DFT results

At the PBEsol+SOC level, a (0001) film of Fe2Co3 (about 8 Å thick ({111} on the underlying cubic axes), with Pd for the outermost Co) shows a magnetic moment per atom of 1.8 Bohr magnetons per atom.